First-principles data

compound; system; functional; remark; Zn 2p3/2 binding energy shift relative to the substrate peak [eV]
hydroxyl-covered wurtzite-type ZnO(0001) bearing 5.6 bridge-bonded OH groups per square nanometer; "surface Zn atom (bonded to 3 O, and to O of the adsorbate; 1.5 Å below the adsorbate-free surface's top heavy atom) beside the adsorbed product of the step O-ZnMe* + H2O → O-Zn(OH)* + CH4 (earlier: ZnMe2 binds at O-H and loses Me as CH4), coverage 0.92 per nm²"; PBEsol ΔSCF on r2SCAN+rVV10 geometries; "its lab check passed, but had no case like this; the slab has an unscreened polarization field; the slab's own field lowers the top's lines by roughly 0.2 eV against the substrate's; the product may have lower forms"; 0.01